Simulation summary

Q: What does r²SCAN give for an O atom (bonded to 1 In, 1 Ga and 1 Zn; 2.60 Å from the defect) at interstitial H (charge -1; as H on metal; nearest metals Zn at 1.7 Å, Ga at 1.7 Å, Ga at 3.1 Å, In at 3.4 Å and In at 3.4 Å) in amorphous InGaZnO4 (remark: not checked against measurements; a learned potential made the glass; usually not the lowest form at this charge; includes a lasting rearrangement of the glass; without the cell's charged background, about 0.2 eV higher per unit of positive charge; with the core hole its sign may differ)?
A: The O 1s BE shift (initial state only) vs. mean O BE of the defect-free film is -0.49 eV and the O 1s BE shift (initial state only, same atom, defective minus pristine) is -0.59 eV.

Q: What does r²SCAN give for an O atom (neighbours Ga at 1.83 Å (which has 4 O), Ga at 1.86 Å (5 O), In at 2.13 Å (5 O)) in amorphous In-Ga-Zn-O (In:Ga:Zn = 1:2:1) (defect-free, quenched sample 3) (remark: not checked against measurements; a learned potential made the glass)?
A: The O 1s BE shift (initial state only) vs. mean O BE of the defect-free film is 0.28 eV.

Task: estimate the r²SCAN result for an O atom (bonded to 1 In, 1 Ga and 1 Zn; to 2 In, 1 Ga and 1 Zn without the defect; 2.15 Å from the defect) at an O vacancy (charge +2; the missing O was bonded to 2 In, 1 Ga and 1 Zn; nearest metals Zn at 2.1 Å, In at 2.5 Å, In at 2.5 Å, Ga at 2.7 Å and In at 3.5 Å) in amorphous In-Ga-Zn-O (In:Ga:Zn = 3:1:1) (remark: not checked against measurements; a learned potential made the glass; includes a lasting rearrangement of the glass; without the cell's charged background, about 0.2 eV higher per unit of positive charge; with the core hole its sign may differ).
Answer: O 1s BE shift (initial state only) vs. mean O BE of the defect-free film -0.01 eV and O 1s BE shift (initial state only, same atom, defective minus pristine) 0.21 eV

Task: estimate the r²SCAN result for an O atom (bonded to 1 In, 2 Ga and 1 Zn; 3.18 Å from the defect) at an O vacancy holding two H (charge +2; as one H on metal and a hydroxyl; the missing O was bonded to 3 In; nearest metals In at 2.0 Å, In at 2.2 Å, In at 2.2 Å, Ga at 3.0 Å and Zn at 3.1 Å) in amorphous In-Ga-Zn-O (In:Ga:Zn = 4:2:3) (remark: not checked against measurements; a learned potential made the glass; without the cell's charged background, about 0.2 eV higher per unit of positive charge; with the core hole its sign may differ).
Answer: O 1s BE shift (initial state only) vs. mean O BE of the defect-free film 0.81 eV and O 1s BE shift (initial state only, same atom, defective minus pristine) 0.11 eV

Q: What does r²SCAN give for an O atom (bonded to 2 Ga and 1 Zn; 2.76 Å from the defect) at interstitial H (charge -1; as H on metal; nearest metals Zn at 1.7 Å, Zn at 1.7 Å, Zn at 2.6 Å, Ga at 2.6 Å and Zn at 3.4 Å) in a-GaZnO (Ga:Zn = 1:2) (remark: not checked against measurements; a learned potential made the glass; usually not the lowest form at this charge; without the cell's charged background, about 0.2 eV higher per unit of positive charge; with the core hole its sign may differ)?
A: The O 1s BE shift (initial state only) vs. mean O BE of the defect-free film is -0.04 eV and the O 1s BE shift (initial state only, same atom, defective minus pristine) is -0.26 eV.

Q: What does r²SCAN give for an O atom (bonded to 2 In, 1 Ga and 1 Zn; 3.90 Å from the defect) at an O vacancy (charge +2; the missing O was bonded to 2 In and 1 Ga; nearest metals Ga at 2.4 Å, In at 2.6 Å, Ga at 3.2 Å, In at 3.3 Å and Zn at 3.4 Å) in amorphous In-Ga-Zn-O (In:Ga:Zn = 3:1:2) (remark: not checked against measurements; a learned potential made the glass; without the cell's charged background, about 0.2 eV higher per unit of positive charge; with the core hole its sign may differ)?
A: The O 1s BE shift (initial state only) vs. mean O BE of the defect-free film is -0.14 eV and the O 1s BE shift (initial state only, same atom, defective minus pristine) is 0.15 eV.

Task: estimate the r²SCAN result for an O atom (bonded to 3 In and 1 Zn; 2.78 Å from the defect) at an O vacancy holding one H (charge +1; as H on metal; the missing O was bonded to 3 In and 1 Zn; nearest metals In at 2.0 Å, In at 2.4 Å, In at 2.5 Å, Zn at 2.9 Å and In at 3.4 Å) in amorphous In-Ga-Zn-O (In:Ga:Zn = 5:1:3) (remark: not checked against measurements; a learned potential made the glass; the structure isn't a minimum in HSE06; without the cell's charged background, about 0.2 eV higher per unit of positive charge; with the core hole its sign may differ).
Answer: O 1s BE shift (initial state only) vs. mean O BE of the defect-free film -0.03 eV and O 1s BE shift (initial state only, same atom, defective minus pristine) 0.08 eV

Q: What does r²SCAN give for an O atom (bonded to 2 In and 1 Ga; to 3 In and 1 Ga without the defect; 3.96 Å from the defect) at interstitial H (charge -1; as a hydroxyl; nearest metals In at 2.4 Å, Ga at 2.5 Å, In at 2.5 Å, In at 2.7 Å and Ga at 3.0 Å) in a-InGaO (In:Ga = 1:1) (remark: not checked against measurements; a learned potential made the glass; metals trap two of the electrons, and in HSE06 such forms are almost never as stable as charge +1; includes a lasting rearrangement of the glass; without the cell's charged background, about 0.2 eV higher per unit of positive charge; with the core hole its sign may differ)?
A: The O 1s BE shift (initial state only) vs. mean O BE of the defect-free film is -0.18 eV and the O 1s BE shift (initial state only, same atom, defective minus pristine) is -0.45 eV.

Q: What does r²SCAN give for an O atom (neighbours Ga at 1.90 Å (which has 4 O), In at 2.23 Å (5 O), In at 2.26 Å (6 O), In at 2.28 Å (6 O); 3.59 Å from the defect) at an O vacancy holding one H (charge -1; as H on metal; the missing O was bonded to 1 In and 2 Ga; nearest metals Zn at 1.7 Å, In at 1.8 Å, In at 2.3 Å, In at 2.4 Å and Ga at 3.5 Å) in amorphous In-Ga-Zn-O (In:Ga:Zn = 4:1:1) (remark: not checked against measurements; a learned potential made the glass; metals trap two of the electrons, and in HSE06 such forms are almost never as stable as charge +1; without the cell's charged background, about 0.2 eV higher per unit of positive charge; with the core hole its sign may differ)?
A: The O 1s BE shift (initial state only) vs. mean O BE of the defect-free film is -0.21 eV and the O 1s BE shift (initial state only, same atom, defective minus pristine) is -0.41 eV.

Task: estimate the r²SCAN result for an O atom (bonded to 1 In and 3 Zn; 3.17 Å from the defect) at an O vacancy holding one H (charge -1; as H on metal; the missing O was bonded to 1 In, 1 Ga and 2 Zn; nearest metals Zn at 1.6 Å, In at 1.6 Å, Zn at 2.1 Å, Zn at 2.4 Å and Ga at 2.9 Å) in amorphous In-Ga-Zn oxide (In:Ga:Zn = 1:1:4) (remark: not checked against measurements; a learned potential made the glass; it may ionize in a larger cell; metals trap two of the electrons, and in HSE06 such forms are almost never as stable as charge +1; without the cell's charged background, about 0.2 eV higher per unit of positive charge; with the core hole its sign may differ).
Answer: O 1s BE shift (initial state only) vs. mean O BE of the defect-free film -0.03 eV and O 1s BE shift (initial state only, same atom, defective minus pristine) 0.13 eV

Q: What does r²SCAN give for an O atom (bonded to 3 In and 1 Zn; 2.87 Å from the defect) at interstitial H (charge +1; as a hydroxyl; nearest metals Ga at 2.3 Å, Zn at 2.5 Å, In at 2.7 Å, Ga at 2.7 Å and Zn at 2.8 Å) in amorphous In-Ga-Zn oxide (In:Ga:Zn = 2:1:1) (remark: not checked against measurements; a learned potential made the glass; without the cell's charged background, about 0.2 eV higher per unit of positive charge; with the core hole its sign may differ)?
A: The O 1s BE shift (initial state only) vs. mean O BE of the defect-free film is 0.17 eV and the O 1s BE shift (initial state only, same atom, defective minus pristine) is 0.06 eV.